Calculated properties

## amorphous In-Ga-Zn-O (In:Ga:Zn = 4:2:3), O atom (bonded to 2 In and 1 Zn; 2.97 Å from the defect) at interstitial H (charge +1; as a hydroxyl; nearest metals Ga at 2.4 Å, In at 2.7 Å, Ga at 2.8 Å, In at 2.8 Å and In at 2.8 Å)
LAK on r2SCAN geometries results
remark: such values missed their lab check; a learned potential made the glass
¹⁷O C_Q: 5.68 MHz

## cluster of 3 Co atoms on Ti(0001), putative global minimum, unreacted with the surface
r2SCAN+rVV10 results
remark: this method missed its lab check; the slab's magnetism may be an artefact; its magnetic state differs between methods
energy gain per atom on clustering of isolated adatoms (positive if clustering is favorable): 0.28 eV
binding energy of one atom to the rest of the adsorbed cluster, relative to an isolated adatom (positive if bound): 0.38 eV
per-atom atomisation energy of the adsorbed cluster into gas-phase atoms, leaving the clean slab: 4.43 eV